First-principles data

Formula	Functional	Remark	298 K reaction enthalpy [kJ mol⁻¹]
gas-phase reaction Ga(NHMe)3 → GaH(NHMe)2 + HN=CH2	ωB97M(2)//PBE0-D3(BJ)	not checked against measurements	122.6